DFT results

We ran r2SCAN+rVV10 on SnS-structured monolayer SnSe (at -2% strain along the armchair axis with the other axis held, uniform polarization reversal at fixed lattice, s is the path length over all atoms) (remark: not checked against measurements) and found that its armchair component of the metal polar displacement at path length s = 0.08 Å is 0.26 Å, its armchair component of the metal polar displacement at path length s = 0.17 Å is 0.19 Å, its armchair component of the metal polar displacement at path length s = 0.24 Å is 0.14 Å, its armchair component of the metal polar displacement at path length s = 0.36 Å is 0.04 Å and its armchair component of the metal polar displacement at path length s = 0.42 Å is 0.00 Å.